According to DD-PBE0 on HSE06 geometries, P on Si's site next to interstitial F in α-quartz SiO2 in P3221 (charge +1, spin 1/2, about C1 symmetry, nucleus: Si with 4 O at 1.59 to 1.68 Å, 1.68 Å from the atom with the most spin) (remark: HSE06, which gave the structure, may spread the hole too far; the isotropic part lacks core polarization) has a ²⁹Si isotropic hyperfine coupling constant of 29.3 MHz and a ²⁹Si anisotropic HFCC A_aniso (A∥ = A_iso + 2A_aniso) of -1.02 MHz. At the HSE06 level, the calcium interstitial in diamond cubic Si (charge +1, spin 1/2, about C3v symmetry, nucleus: Si with 4 Si at 2.31 to 2.51 Å and 1 Ca at 2.55 Å, 2.55 Å from the atom with the most spin) (remark: probably depends on the cell's size; the isotropic part lacks core polarization) shows a ²⁹Si isotropic hyperfine coupling constant of -119 MHz and a ²⁹Si anisotropic HFCC A_aniso (A∥ = A_iso + 2A_aniso) of -2.47 MHz. According to DD-PBE0 on HSE06 geometries, a substitutional hafnium impurity at the silicon site in β-Si3N4 in No. 176 (charge -1, spin 1/2, about Cs symmetry, nucleus: Si with 4 N at 1.67 to 1.74 Å, 3.24 Å from the atom with the most spin) (remark: the isotropic part lacks core polarization) has a ²⁹Si isotropic hyperfine coupling constant of -13.7 MHz and a ²⁹Si anisotropic HFCC A_aniso (A∥ = A_iso + 2A_aniso) of -1.02 MHz. At the r2SCAN on HSE06 geometries level, the titanium interstitial in 4H-SiC (4H polytype, charge 0, spin 1, about Cs symmetry, nucleus: Si with 4 C at 1.79 to 1.99 Å and 1 Ti at 2.22 Å, 2.22 Å from the atom with the most spin, mean of 2 alike) (remark: the ground state is unsure; the isotropic part lacks core polarization) shows a ²⁹Si isotropic hyperfine coupling constant of -6.06 MHz and a ²⁹Si anisotropic HFCC A_aniso (A∥ = A_iso + 2A_aniso) of -2.93 MHz. According to DD-PBE0 on HSE06 geometries, a substitutional iron impurity at the silicon site in sinoite (Si2N2O) (charge -2, spin 2, about C1 symmetry, nucleus: Si with 1 O at 1.65 Å and 3 N at 1.65 to 1.75 Å, 3.06 Å from the atom with the most spin) (remark: the isotropic part lacks core polarization) has a ²⁹Si isotropic hyperfine coupling constant of -2.08 MHz and a ²⁹Si anisotropic HFCC A_aniso (A∥ = A_iso + 2A_aniso) of -0.54 MHz.